Computed values

- GaCrIr₂O₈ in No. 71: DFT-LDA (remark: doubtful: it includes the strain energy of another functional's geometry) alloy formation enthalpy from the Cmmm parent compounds IrGaO₄ and IrCrO₄ -5.677 meV atom⁻¹